Simulation summary

When monoclinic HfO₂, space group P21/c, doped with lanthanum (6.25% of cation sites) and containing 1.56% compensating oxygen vacancies (film constrained in plane to the (001) net of the polar phase, biaxially strained by +3%, own lowest-energy orientation, alloy modeled by one Hf₃₀La₂O₆₃ SQS) is calculated with r²SCAN+rVV10, the average bond length l_av of O is 2.137 angstrom.